DFT results

Q: What does r²SCAN give for H on the P site in zinc-blende aluminium phosphide (neutral charge state, relaxed off-site H, interstitial-vacancy-like configuration)?
A: The length of each of the 2 shortest H–Al contacts, counting neighbors of H and of its unrelaxed position is 1.80 Å, the k$_{stretch}$(H–Al) for the 2 nearest Al neighbouring H or its starting site is 2.1 eV/Å², the length of each of the 4 shortest H–P contacts, counting neighbors of H and of its unrelaxed position is 3.12 Å, the k$_{stretch}$(H–P) for the 4 nearest P neighbouring H or its starting site is 1.0 eV/Å², the hydrogen–aluminum separation for the 3rd to 4th closest Al atoms in the combined coordination environment of H and its starting site is 3.17 Å and the k$_{stretch}$(H–Al) for the 3rd–4th closest Al to H among those adjacent to it or to its initial site is 0.2 eV/Å².

Task: estimate the r²SCAN result for H on the Sb site in cubic aluminum antimonide in F$\bar{4}$3m (net charge -2, off-centre H in the optimised geometry, akin to an interstitial with an adjacent vacancy).
Answer: shortest H–Al distance among the neighbors of H and of its initial site 1.66 Å, d(H–Al) for the 2nd closest Al neighboring H or its starting site 1.84 Å, hydrogen–aluminum separation for the 3rd to 4th closest Al atoms in the combined coordination environment of H and its starting site 3.30 Å and length of each of the 2 shortest H–Sb contacts, counting neighbors of H and of its unrelaxed position 3.43 Å

Task: estimate the r²SCAN result for interstitial H in alpha-Al2O3 in R-3c (charge +1).
Answer: H–Al distance to the 2nd nearest Al atom 2.10 Å, radial H–Al force constant k$_{r}$ (2nd closest neighbouring Al atom) 3.7 eV/Å², d(H–O) for the 3rd nearest O atom 2.15 Å, spring constant for stretching between hydrogen and the 3rd closest oxygen atom -0.5 eV/Å², d(H–O) for the 4th nearest O atom 2.27 Å and H–O stretching force constant for the 4th nearest O atom -0.6 eV/Å²